Computed values

- RhZr32Te31 (Cm): r2SCAN volume 24.7 Å³/atom